crystal	symmetry	case	functional	remark	result	lab value
180° domain wall parallel to (31-40) in AlN (wurtzite, P6_3mc)	-	an IDB* with a kink every 3½ cells, whose step moves those kinks, at +5% biaxial strain across the polar axis	r²SCAN+rVV10	not checked against measurements; small changes of the gap are unreliable	calculated band gap (of a single domain, on the supercell's k-mesh) 3.86 eV; calculated band gap (with the walls, on the supercell's k-mesh) 3.78 eV; VBM energy measured from the VBM of a single domain 0.06 eV; conduction band edge relative to a single domain's -0.03 eV	-
[TiF2(H2O)4]⁺ cation in water	-	octahedral, doublet	B3LYP-D4/C-PCM with 12 explicit outer waters	-	average Ti–F bond length 1.916 Å; average Ti–OH₂ bond length 2.119 Å; number of H-bonds donated to outer-shell waters 8; number of H-bonds accepted by the solute from the outer waters 3	-
amorphous phase of In-Ga-Zn-O with 4:1:1 cation stoichiometry	-	O atom (bonded to 1 In and 3 Zn; 2.74 Å from the defect) at an O vacancy (charge +2; the missing O was bonded to 1 In, 1 Ga and 2 Zn; nearest metals In at 2.3 Å, Zn at 2.4 Å, Zn at 2.5 Å, Ga at 3.1 Å and Zn at 3.2 Å)	LAK on r²SCAN geometries	such values missed their lab check; a learned potential made the glass; includes a lasting rearrangement of the glass	C_Q(¹⁷O) 2.15 MHz	-
reaction Ti(N(CH3)2)3(Cp)* → Ti(CH3NCH2)(N(CH3)2)2(Cp)* + H* on Al-terminated γ-TiAl(110)	-	-	r²SCAN+rVV10//rev-vdW-DF2	this method puts whole depositions too far uphill; the slab's lower magnetic state isn't used	reaction energy for separately adsorbed reactants and products -0.21 eV	-
Al_Ga accompanied by added F near the interface of an a-SiO2 layer on a-InGaZnO4 (model #2)	-	6.4 Å into the amorphous InGaZnO4 from interface 1	HISS	one site in one model; shallow levels aren't counted; the passivant doesn't stay bonded at the defect; includes a wider rearrangement of the stack; a charge that is stable in HSE06 wasn't tried in r2SCAN; its depth differs with its charge	preferred charge state for a Fermi level at the valence band top of amorphous InGaZnO4 3 e; thermodynamically stable charge state for EF at the a-InGaZnO4 CBM -1 e	-
titanium disilicide(1 1 0) surface	Fddd	outer planes as cut: Si2/Ti2/Si2/Si2 at depths of 0.0/0.7/1.4/2.1 Å, axes: 4.8 × 8.3 × 8.5 Å	r²SCAN+rVV10//rev-vdW-DF2	not checked against measurements	workfunction 4.20 eV	TiSi2 (Fddd): work function = 3.95 eV
isolated Ir atom on substrate-free 1T-PtS2 single layer with a cross-layer S vacancy pair on nearest-neighbour top and bottom sites	-	-	rev-vdW-DF2 on r²SCAN+rVV10 geometries	not checked against measurements; the empty opening is metastable; a trap on the path costs more to leave; leaving the opening costs more	barrier to cross the sheet from its landing position 1.42 eV	-
gaseous Nb(OEt)	-	name: ethoxoniobium	CCSD(T)//ωB97X-D3(BJ)	not checked against measurements	vertical ionization potential 6.48 eV; adiabatic ionization energy (AIE) 5.94 eV; vertical first electron affinity 0.79 eV; adiabatic electron affinity 0.84 eV; first VDE of the corresponding monoanion 0.86 eV	-
amorphous SiO2 surface model (OH coverage = 4.1 nm⁻²)	-	band of the symmetric Si-C stretch of CH3 bonded to Si (mixed with the motion of the slab's own bonds; one mode per cell) at the reacting site after the step O-H* + SiMe3(NMe2) → O-SiMe2(NMe2)* + CH4, 1.5 nm² cell	rev-vdW-DF2	not checked against measurements; one small patch, and a learned potential made the glass; the product may have lower forms; less sure, as it couples to atoms that were held	IR intensity per cell with the field normal to the surface 10 km/mol	-
β-Si3N4(0001) slab capped with 6.0 OH/nm² and 6.0 NH/nm²	-	etch step (*N)2(*NH)Si(OH) + HF(g) → (*N)2SiF(OH)···*NH2 (HF adding across the Si-N back bond (to *NH)), 1.50 nm² cell	transition-state theory on r²SCAN+rVV10	this method missed its lab check on barriers; the surface is metastable, as it has a lower form	log10 of the forward rate per vacant site (s⁻¹) from the gas at a reactant partial pressure of 1 Torr and 25 °C -7.3; log10 of the forward rate per vacant site (s⁻¹) from the gas at a reactant partial pressure of 1 Torr and 250 °C -3.2; log10 of the forward rate per vacant site (s⁻¹) from the gas at a reactant partial pressure of 1 Torr and 600 °C -1.0; common logarithm of the rate coefficient in s⁻¹ for crossing the barrier from the adsorbed state at 25 °C -6.5; common logarithm of the rate coefficient in s⁻¹ for crossing the barrier from the adsorbed state at 250 °C 1.5; common logarithm of the rate coefficient in s⁻¹ for crossing the barrier from the adsorbed state at 600 °C 5.8	-
N on O's site in amorphous In-Ga-Zn oxide (In:Ga:Zn = 2:1:1)	-	at an O site originally bonded to Zn at 1.92 Å, Zn at 2.02 Å, In at 2.09 Å, In at 2.15 Å, Fermi level at the conduction band minimum, against ½N2 and ½O2	DD-PBE0	a learned potential made the glass; not checked against measurements, and a related check on crystals missed; a single hole may be bound too weakly; one site in one model	E^f (q = 0) 4.86 eV	-
P21/c monoclinic phase of HfO2 with Ca dopants at 3.12% of cation sites and charge-neutralizing O vacancies at 1.56% of sites	-	clamped to the polar phase's (111) plane at +2% biaxial strain, in its own lowest orientation, one quasi-random Hf31CaO63 cell	DFT-r2SCAN	not checked against measurements	smallest of the three pseudocubic lattice parameters 4.957 Å; middle pseudocubic lattice parameter 5.128 Å; maximum pseudocubic lattice parameter 5.315 Å	-